Calculated properties

- the gas-phase dissociative ionization e⁻ + SiMe2(NEt2) → SiMe2⁺ + NEt2 + 2 e⁻: PBE0-D3(BJ)//ωB97X-D3(BJ) (remark: not checked against measurements) reaction threshold energy from thermochemistry at 0 K 10.49 eV
- bare W(110) surface, reaction acetone → C3H5O* + H* (by C-H scission), 1.13 nm² supercell: r2SCAN+rVV10 Bader charge of the reacting W atom at the transition state 0.30 e, Bader charge of the reacting C atom at the transition state -0.17 e, Bader charge of the reacting H atom at the transition state -0.20 e
- lone Re atom on free-standing graphene with a six-atom hole made by deleting a single ring: rev-vdW-DF2 on r2SCAN+rVV10 geometries (remark: the same calculation in r2SCAN+rVV10 missed its lab check) energy at the global minimum site vs. adatom on the pristine sheet -9.09 eV
- dipolar dissociation (DD) channel e⁻ + SiHBr2I → Br⁻ + [SiHBrI]⁺ + e⁻ (gas phase): B2GP-PLYP-D3(BJ)//ωB97X-D3(BJ) (remark: not checked against measurements) reaction threshold energy from thermochemistry at 0 K 7.97 eV
- NH2/NH-terminated a-Si3N4 (4.3 NH2 nm⁻², 4.3 NH nm⁻²), etch step (*N)3Si(NH2) + H2O(g) → (*N)2Si(NH2)(OH) + *NH (H2O breaking the Si-N back bond), Si center with Si-N distances of 1.72, 1.75, 1.77 and 1.77 Å before reaction, 1.77 Å bond cleaved, 1.16 nm² simulation cell: rev-vdW-DF2//r2SCAN+rVV10 (remark: not checked against measurements; one patch of a glass that a learned potential made; one site of one small amorphous model; the surface is metastable, as it has a lower form) reactant adsorption energy (negative if bound) -0.66 eV, net energy change from non-interacting reactants to product at the preferred site among those tested -0.62 eV
- NiCl(a) → Ni(a) + Cl(a) dissociation step on the Ni(111) facet: RPBE//rev-vdW-DF2 activation energy (Ea) relative to the adsorbed reactant state 0.37 eV
- dissociative ionization of gas-phase ZrCl3 by electron impact to give ZrCl2⁺ + Cl + 2e⁻: PBE0-D3(BJ)//ωB97X-D3(BJ) (remark: not checked against measurements) reaction threshold energy from thermochemistry at 0 K 12.44 eV
- decomposition of adsorbed Al(N(CH3)2)(C2H5) to adsorbed Al(C2H5) and N(CH3)2 on aluminum-terminated Al3Ti(110): optB88-vdW//rev-vdW-DF2 (remark: this method puts whole depositions too far uphill) surface reaction energy ΔE, each adsorbate in its own cell 0.28 eV
- reaction Mo((CH3)3CN)2(N(CH3)2)(NH3)* → Mo((CH3)3CN)2(NH3)* + N(CH3)2* on Mo/N-terminated β-Mo2N(001): harmonic transition-state theory on r2SCAN+rVV10//rev-vdW-DF2 (remark: the same calculation in rev-vdW-DF2 missed its lab check on barriers; the program warned about an electronic state; the barrier may be too low, as DFT didn't follow the whole path) lg(k_fwd/s⁻¹) at 200 °C 3.9, lg(k_fwd/s⁻¹) at 300 °C 5.7, lg(k_fwd/s⁻¹) at 400 °C 6.9, log10(k_rev/s⁻¹) at 300 °C, per site at unit coverages 4.2
- surface step MoHOF3* + H* → MoOF3* + H2* on the (110) face of molybdenum: rev-vdW-DF2 (remark: this method puts whole depositions too far uphill) surface reaction energy ΔE, each adsorbate in its own cell 0.34 eV
- cubic LiNi2Si (space group No. 225), single-crystalline, (001) top surface, I ∥ [110], specularity parameter p = 0 at all surfaces: r2SCAN + a Boltzmann size-effect model (remark: not checked against measurements; its bulk resistivity comes from a calculation that missed its lab check) thin-film resistivity at 295 K and 5 nm thickness 13.9 uOhm cm, thin-film resistivity at 295 K and 10 nm thickness 10.5 uOhm cm, thin-film resistivity at 295 K and 20 nm thickness 8.52 uOhm cm
- gas-phase reaction RuCpEt(CO)2 + NH3 → RuEt(NH2)(CO)2 + CpH: transition-state theory on ωB97M(2)//ωB97M-V (remark: not checked against measurements; the saddle lies below the separated products; the barrier from the reactants' complex may be much higher) base-10 logarithm of the per-molecule reaction rate in s⁻¹ at 200 °C and p(co-reactant) = 100 Pa -17.8, base-10 logarithm of the per-molecule reaction rate in s⁻¹ at 300 °C and p(co-reactant) = 100 Pa -14.3, base-10 logarithm of the per-molecule reaction rate in s⁻¹ at 400 °C and p(co-reactant) = 100 Pa -11.8